Computed values

initially bare Cu(111), then modified (added F: 6.1 per nm²), recoil ejection of CuF from the surface, kick along the outward normal to the group CuF as a whole with ligands that it shared with its neighbours, which has 9 Cu-Cu and 2 F-Cu bonds to the surface and whose Cu lies 1.44 Å below the highest atom, 0.66 nm² cell at 0 K | r2SCAN molecular dynamics (remark: not checked against measurements) | estimated outward kinetic energy E_k retained by CuF after ejection by a recoil of 5.445 eV 0.21 eV | estimated outward kinetic energy E_k retained by CuF after ejection by a recoil of 7.269 eV 2.32 eV